DFT (PBEsol) predicts that In2ZrC [P63/mmc] has a lowest optical phonon at the zone centre (negative if imaginary) of 35.82 cm⁻¹. DFT (PBEsol) predicts that TaMo6 [#166] has a lowest optical phonon at the zone centre (negative if imaginary) of 156.6 cm⁻¹. DFT (PBEsol) gives La5CSe4 [#79] a lowest optical phonon at the zone centre (negative if imaginary) of 72.55 cm⁻¹. DFT (PBEsol) predicts that TiAlO3 [#160] has a lowest optical phonon at the zone centre (negative if imaginary) of -138.5 cm⁻¹, an onset of strong absorption (10 per μm) of 0.269 eV, a reflectance at 589 nm of 13.12 %, a refractive index at 589 nm of 2.027, an extinction coefficient at 589 nm of 0.413 and a refractive index at 193 nm of 1.824. SevenNet-0 (machine-learned potential) gives Fe5Pb2Ge [#139] a lowest optical phonon at the zone centre (negative if imaginary) of -123.7 cm⁻¹. r2SCAN+D3(BJ) predicts that C14H4S12 [#2] (external pressure of 6 GPa) has a lowest optical phonon at the zone centre (negative if imaginary) of 74.55 cm⁻¹. PET-MAD-S 1.6 (machine-learned potential) predicts that Ag2ZnSiS2Te2 [#5] has a lowest optical phonon at the zone centre (negative if imaginary) of 42.59 cm⁻¹. HSE06 hybrid DFT predicts that Ru2CoSi [#216] has a lowest optical phonon at the zone centre (negative if imaginary) of 215.6 cm⁻¹. MACE-MPA-0 (machine-learned potential) gives HfMoSi2C4 [P3m1] (remark: doubtful: it relaxed to a cell whose proportions differ from the given one's by over 8%) a lowest optical phonon at the zone centre (negative if imaginary) of 71.61 cm⁻¹. DFT (PBEsol) gives Ni2AuAgPb4 [#10] a lowest optical phonon at the zone centre (negative if imaginary) of 41.22 cm⁻¹. MACE-MPA-0 (machine-learned potential) predicts that TaW5Mo [#42] has a lowest optical phonon at the zone centre (negative if imaginary) of 52.47 cm⁻¹. HSE06 hybrid DFT predicts that CuTi2Te4 [#12] has a lowest optical phonon at the zone centre (negative if imaginary) of 63.30 cm⁻¹. PET-OMat-S (machine-learned potential) predicts that La2Ni2SnSiP2 [P4mm] has a lowest optical phonon at the zone centre (negative if imaginary) of 56.58 cm⁻¹. MACE-MPA-0 (machine-learned potential) predicts that Mg3GeO [#221] has a lowest optical phonon at the zone centre (negative if imaginary) of 128.6 cm⁻¹. MACE-MPA-0+D3(BJ) (machine-learned potential) predicts that C12H12S4 [#14] (external pressure of 3 GPa) has a lowest optical phonon at the zone centre (negative if imaginary) of 24.48 cm⁻¹. PET-OMat-S (machine-learned potential) gives In3AlN2Sb2 [#38] a lowest optical phonon at the zone centre (negative if imaginary) of -90.17 cm⁻¹. PET-OMat-S (machine-learned potential) gives YRu3AlP [#187] a lowest optical phonon at the zone centre (negative if imaginary) of 56.54 cm⁻¹. PET-OMAD-S (machine-learned potential) gives BaAl4 [#139] (biaxially strained by +0.75% in the (001) plane) a lowest optical phonon at the zone centre (negative if imaginary) of 67.58 cm⁻¹. PET-OMAD-S (machine-learned potential) predicts that HfMo2N2 [Immm] has a lowest optical phonon at the zone centre (negative if imaginary) of 89.15 cm⁻¹. SevenNet-0 (machine-learned potential) predicts that CeAg3As2 [#164] has a lowest optical phonon at the zone centre (negative if imaginary) of 54.05 cm⁻¹. MACE-MPA-0 (machine-learned potential) predicts that CrPt2Sn [#225] (remark: not the ground state) has a lowest optical phonon at the zone centre (negative if imaginary) of 48.67 cm⁻¹. DFT (PBEsol) gives Sr4BaS5 [I4/mmm] a lowest optical phonon at the zone centre (negative if imaginary) of 45.41 cm⁻¹, a mean electronic relative permittivity of 4.899, a long-wavelength refractive index (mean over directions) of 2.213 and a birefringence (extraordinary less ordinary index) of -0.001. vdW-DF3-opt2 predicts that rhombohedral As (uniaxial [1-100] strain of +2%, laterally clamped) has a lowest optical phonon at the zone centre (negative if imaginary) of 163.6 cm⁻¹. SevenNet-0 (machine-learned potential) gives Li2YbErF8 [#82] a lowest optical phonon at the zone centre (negative if imaginary) of 82.58 cm⁻¹.